Computed values

Y2OsNiSi2Ge2 (Pm) | DFT-r2SCAN | mean distance from Si to its 3 nearest neighbours: 2.406 Å
ordered YAuSi0.5Ge0.5 (Cm, no. 8) | DFT-r2SCAN | mean distance from Si to its 3 nearest neighbours: 2.492 Å | mean distance from Ge to its 3 nearest neighbours: 2.584 Å